DFT results

Calculations on PbSrBr2Cl2 (P-4m2) with PET-OMAD-S (machine-learned potential) (remark: doubtful: the cell and its end members may not have kept one structure) yield an energy of mixing from SrPbCl4 and SrPbBr4 in the P4/mmm structure of 10.25 meV/atom.